Calculated properties

Zn2SnO4 (zinc orthostannate) [P4122, tetragonal], Ar interstitial defect (Ar_i)
functional: hybrid DFT (HSE06)
remark: the carriers may be the host's own; a lower state may be missing; a further charge may be stable; this method missed its lab check
lowest stable defect charge state: 0.00 e

diffusion of the pair of substitutional Cl and a vacancy on Rh sites in bulk CsCl-type RhAl
functional: DFT (PBEsol)
remark: not checked against measurements
activation barrier for migration: 3.71 eV

Al(CH3)3I(ads) → Al(CH3)2I(ads) + CH3(ads) on Mo(111)
functional: r2SCAN+rVV10//rev-vdW-DF2
remark: the same calculation in rev-vdW-DF2 missed its lab check; only an estimate, as no saddle converged; further bonds break past the saddle; the top lies below the separated reactants or products
forward activation barrier from the adsorbed reactant: -0.04 eV

AlN [P63mc], ordered alloy with Bi on 1 of 8 N sites, wurtzite structure, neutral Al8N7Bi cell of symmetry P3m1, in shear on (10-10) along [-12-10], other stresses relaxed
functional: RPBE
true shear stress at a shear strain of 1.4%: 1.05 GPa
true shear stress at a shear strain of 3.5%: 2.61 GPa
true shear stress at a shear strain of 7%: 4.96 GPa
true shear stress at a shear strain of 10.5%: 6.74 GPa
true shear stress at a shear strain of 12.2%: 7.28 GPa
true shear stress at a shear strain of 14%: 7.55 GPa

(CH3)3CNH2* dissociating to CH3C(CH2)(CH3)NH2* + H* on Ru(0001) at 1.9 chd/nm², 1.59 nm² cell, chd: 1,3-cyclohexadiene
functional: RPBE//rev-vdW-DF2
remark: the clean surface's cell may differ in width
coverage-induced shift of the transition-state energy from its clean-surface value, both relative to the gas phase: 0.69 eV

initially bare Si(111), with adatoms and rest atoms (2×2), after adsorbing 5.9 HCl per nm², 1.53 nm² cell
functional: HSE06//r2SCAN+rVV10
remark: a rebuilt layer, which a real surface needn't reach; r2SCAN+rVV10 missed its lab check on level shifts
valence band maximum of the slab's upper half relative to vacuum: -5.79 eV
LUMO energy of the top half of the slab with respect to the vacuum level: -4.08 eV

[As(C4H3O6)(OH)]⁻ dissolved in water, trigonal pyramidal, singlet, ligand bound by 1 alcohol O and 1 carboxyl O, protonated at alcohol O; ligand, in any protonation state: L-tartrate
functional: ωB97M-V/SMD//B3LYP-D4 with 12 explicit outer waters
Σq_IAO(outer H2O): -0.42 e

InAlP2 [P-4m2], Fe on Al's site
functional: r2SCAN with HSE06 band edges
remark: less sure for a partly filled d or f shell; this method missed its lab check
E(-/0) - E_VBM: 1.11 eV
E_CBM - E(-/0): 1.15 eV

single Ni atom adsorbed at the B step edge (triangular microfacet) of Cu(111)
functional: transition-state theory on RPBE with r2SCAN+rVV10's prefactor
remark: the same calculation in r2SCAN+rVV10 missed its lab check on barriers
single-path hop rate of a step-attached adatom along the step foot at 25 °C: 6.6e+06 s⁻¹
single-path hop rate of a step-attached adatom along the step foot at 100 °C: 8.9e+07 s⁻¹
single-path hop rate of a step-attached adatom along the step foot at 250 °C: 1.7e+09 s⁻¹
single-path hop rate of a step-attached adatom along the step foot at 400 °C: 8.7e+09 s⁻¹

cleavage of adsorbed N2H4 into 2 surface-bound NH2 fragments on the (111) surface of iridium already carrying 3.1 acetylacetonate groups per square nanometer, 1.61 nm² cell, acac: acetylacetonate
functional: harmonic transition-state theory on rev-vdW-DF2
remark: this method missed its lab check on clean surfaces' barriers; the layer has a lower arrangement that the search missed; the search may have missed a lower arrangement of the layer; any barrier to entering the layer is left out
log10 of the reactive sticking coefficient at 300 °C, neglecting site blocking by the layer: 0.0

a-InZnO (In:Zn = 2:1), Zn atom (bonded to 4 O at 1.93 to 2.05 Å), defect-free, quenched sample 4
functional: r2SCAN with semicore states
remark: such values missed their lab check; a learned potential made the glass
zinc-67 quadrupolar coupling C_Q: 21.8 MHz

fluorinated monoclinic HfO2(001), with 7.6 bridging F per nm², C atom (bonded to 3 H and N; one of 4 alike) of intact adsorbed SiMe2(NMe2)2, coverage 0.95 per nm²
functional: PBEsol ΔSCF on r2SCAN+rVV10 geometries
remark: its lab check passed, but had no case like this; one of several forms of this termination; the surface is metastable, as it has a lower form
EB(C 1s) (adsorbate-free surface E_vac = 0, calibrated to one experimental line): 291.24 eV

SiFI adsorbed on Si/Ti-terminated Ti5Si3(0001)
functional: RPBE//rev-vdW-DF2
remark: the same calculation in rev-vdW-DF2 missed its lab check; the program warned about an electronic state
formation energy (gas-phase reference states: HF, SiH4, HI, H2): -2.81 eV

the aqueous cleavage of the Cd-Se bond of Cd(OH)(H2O)2-SeH (a cluster model of CdSe) by HF, 3 further explicit waters, etchant at 1 mol/L, a path on which the metal first binds the new group
functional: LC-ωPBE-D3(BJ)/SMD//B3LYP-D4
remark: this method missed its lab check; the metal has fewer neighbors than in many solids, so may react far more easily than its film; the metal may hold too few waters; ωB97M-V's barriers on metals are below measured ones
effective activation Gibbs energy at 25 °C (maximum rise above the lowest preceding minimum, reactants included): 65.2 kJ mol⁻¹
log10 of the reaction rate per bond in 1/s from the Eyring equation at 25 °C with 1 M etchant: 1.4

α-cristobalite SiO2(101) with 4.9 single silanols per nm², band of the O-H stretch of weakly hydrogen-bonded OH bonded to Si (the higher in wavenumber of 2 such; 2 modes per cell) at the reacting site before the step O-SiMe3* + ZrCl4 → O-ZrCl3* + SiMe3Cl (earlier: SiMe3(NMe2) binds at O-H and loses NMe2 as HNMe2), 1.6 nm² cell
functional: r2SCAN+rVV10
remark: such values missed their lab check in r2SCAN+rVV10
intensity-weighted harmonic frequency ΣI_iω_i/ΣI_i: 3751 cm⁻¹
harmonic frequency ω of the deuterated analog (D for H): 2732 cm⁻¹

a-Si3N4 surface model with 4.3 NH2 sites and 4.3 NH sites per nm², etch step (*N)2(*NH)Si(NH2) + HF(g) + NH3(g) → (*N)(*NH)SiF(NH2) + *NH + NH3(g) (HF breaking the Si-N back bond (to *N), with NH3 as the proton's relay), at the Si that starts bonded to N at 1.71, N at 1.71, N at 1.81 and N at 1.85 Å, whose 1.81 Å bond breaks, 1.16 nm² cell
functional: r2SCAN+rVV10
remark: its edge-sharing tetrahedra may be unusually reactive; one patch of a glass that a learned potential made; one site of one small amorphous model; the surface is metastable, as it has a lower form
ΔE_ZPE (separated reactants → separated products): 0.16 eV

the first transition state in the aqueous cleavage of the Si-N bond of SiF3-N(CH3)SiH3 (a cluster model of SiCN) by HF, 3 further explicit waters, etchant at 1 mol/L, associative path; at this point: Si-F forms and H transfer
functional: ωB97M-V/SMD//B3LYP-D4
Wiberg bond order (WBO) of the silicon–nitrogen bond to the leaving group: 0.82
IAO charge on the central Si atom: 2.03 e
IAO charge on the leaving N: -1.04 e
Wiberg bond order (WBO) of the forming silicon–fluorine bond: 0.13

the reaction ZnF* → Zn* + F* on Pt(111)
functional: RPBE//rev-vdW-DF2
remark: this method puts whole depositions too far uphill
reaction energy with each species adsorbed separately: 1.40 eV

bare InP(110) surface, surface In atom (bonded to 3 P, and to O of the adsorbate; 2.6 Å below the adsorbate-free surface's top heavy atom) beside reacted RuO4 (split into O3Ru (on In and P) and O (on In and P)), coverage 0.68 per nm²
functional: r2SCAN on r2SCAN+rVV10 geometries
remark: other products may be lower
Bader effective charge of indium in the ground state: 1.06 e
Bader charge on core-ionised In, counting the hole's positive charge: 1.23 e

MgO [Fm-3m], Li on Mg's site next to N on O's site, charge -1, spin 1/2, about C4v symmetry, nucleus: Mg with 5 O at 2.08 to 2.15 Å and 1 N at 2.10 Å, 2.1 Å from the atom with the most spin, mean of 4 alike
functional: r2SCAN on HSE06 geometries
²⁵Mg quadrupolar coupling constant CQ: -6.07 MHz
N↑ − N↓ in the atom's Voronoi cell: -0.003 electrons

a free-standing (100) film of 6 cation layers cut from polar orthorhombic (Pca21) Hf0.5Zr0.5O2, polar axis c, Hf and Zr in alternate planes, 1×2 cell, bare, doped with 1 Mg for Hf and 1 O vacancy per 51 Å² cell, dopants in the middle layers
functional: r2SCAN on r2SCAN+rVV10 geometries
remark: not checked against measurements; the doped film is only metastable; includes a rearrangement of a face
E_sol, Mg from rock-salt MgO, monoclinic HfO2 given off: 1.453 eV per Mg

hydroxylated wurtzite ZnO(0001) (5.6 bridging OH/nm²), C atom (in C9H21O3Ti; bonded to H, O and 2 C; C-O 1.43 Å, C-C 1.52 Å) of the adsorbed product of the step O-H* + Ti(OiPr)4 → O-Ti(OiPr)3* + iPrOH, coverage 0.92 per nm²
functional: r2SCAN+rVV10
remark: the slab has an unscreened polarization field; the product may have lower forms
interatomic distance between bonded C and H atoms: 1.11 Å
vertical offset Δz from the highest non-H atom of the pre-adsorption surface: 1.4 Å

Si2CN4 (silicon carbodiimide nitride) [Aea2, orthorhombic], Ti incorporated on the C sublattice (TiC)
functional: hybrid DFT (HSE06)
d_min(Ti–N), q = +2: 1.73 Å
Ti displacement from the ideal lattice site, charge state +2: 1.94 Å
d_min(Ti–N), q = +1: 1.68 Å
Ti displacement from the ideal lattice site, charge state +1: 1.79 Å
d_min(Ti–N), q = 0: 1.72 Å
Ti displacement from the ideal lattice site, charge state 0: 1.11 Å

β-gallium(III) oxide [C2/m, monoclinic], Ca incorporated on the Ga sublattice paired with a vacancy on the O sublattice (CaGa–VO), charge 0, spin 1/2, on the O site with 3 Ga at a mean 1.91 Å and the Ga site with 6 O at a mean 2.00 Å, about C1 symmetry, nucleus: O with 4 Ga at 1.86 to 2.07 Å, 1.86 Å from the atom with the most spin
functional: r2SCAN on HSE06 geometries
remark: this charge is never the stable one; in a test radical the isotropic part was over 25% off the all-electron value
¹⁷O Fermi contact term: -35.8 MHz
axial component of the ¹⁷O hyperfine tensor, (A∥ − A_iso)/2: -7.30 MHz

hydroxylated, reconstructed tetragonal SrTiO3(001) with a SrO termination, twofold Sr-bridging OH and lattice OH, following replacement of 0.8 OH per nm² by F, reaction OH(surface) + 1/2 F2(g) → F(surface) + 1/2 O2(g) + 1/2 H2(g), 1.21 nm² cell
functional: RPBE//r2SCAN+rVV10
remark: not checked against measurements
ΔEr averaged over coverage from 0 to this value: -1.16 eV

gas-phase reaction AlMeCl2(NHMe2) → AlMeCl2 + HNMe2
functional: a collision-limit estimate on CCSD(T)//PBE0-D3(BJ)
remark: not checked against measurements
maximum possible log10 k∞ at 200 °C, k∞ in s⁻¹: 1.8
maximum possible log10 k∞ at 300 °C, k∞ in s⁻¹: 4.7
maximum possible log10 k∞ at 400 °C, k∞ in s⁻¹: 6.8

rutile titania, Ni incorporated on the Ti sublattice (NiTi), charge +2, spin 1, about Cs symmetry, nucleus: Ni with 6 O at 1.85 to 1.87 Å, part of the defect, 1.86 Å from the atom with the most spin
functional: r2SCAN on HSE06 geometries
remark: a lower, rearranged state exists; the ground state is unsure
N↑ − N↓ in the atom's Voronoi cell: 0.033 electrons

cleavage of the Si–H bond in the silicon cluster model SiH(SiH3)2–H by HF in aqueous solution, 6 further explicit waters, etchant at 1 mol/L, associative path
functional: r2SCAN-D4/SMD//B3LYP-D4
remark: this method missed its lab check; the change with temperature is unreliable
log10 of the reaction rate per bond in 1/s from the Eyring equation at 80 °C with 1 M etchant: 0.0

bilayer of BiTeCl (Cl-Bi-Te from the bottom) on BiTeCl (Te-Bi-Cl from the bottom) in AbC AcB stacking, sites lettered from the bottom, anions in capitals
functional: optB86b-vdW
remark: not checked against measurements
energy of the valence band top measured from the vacuum level above: -5.952 eV
E_CBM w.r.t. the vacuum above the top surface: -4.214 eV

H2O2 adsorbed on bare bixbyite In2O3(111), coverage 0.56 per nm², intact
functional: rev-vdW-DF2//r2SCAN+rVV10
remark: at best metastable, as a reacted form is lower in r2SCAN+rVV10
E_slab+ads − E_slab − E_ads,free: -1.04 eV

gas-phase dissociative electron attachment e⁻ + BMe3(NHMe2) → BMe2(NHMe2) + CH3⁻
functional: r2SCAN-D4//ωB97X-D3(BJ)
remark: not checked against measurements
thermochemical reaction threshold ΔE(0 K): 3.83 eV

wurtzite GaN [P63mc], Ge on Ga's site next to interstitial N, charge +1, spin 1/2, about C1 symmetry, nucleus: Ga with 4 N at 1.93 to 1.95 Å, 4.54 Å from the atom with the most spin
functional: PBEsol on HSE06 geometries
remark: the isotropic part lacks core polarization
⁶⁹Ga isotropic hyperfine coupling: 22.1 MHz
b(⁶⁹Ga) (axial hf term, A∥ = a + 2b): 3.03 MHz